Calculated properties

hafnium substituting for zinc near the interface of amorphous HfO2 on amorphous InGaZn4O7, within a-InGaZn4O7, 1.5 Å beyond interface 1, first shell of 4 O | HISS (remark: one site in one model; shallow levels aren't counted; includes a wider rearrangement of the stack) | q for E_VBM ≤ EF ≤ E_CBM in a-InGaZn4O7 2 e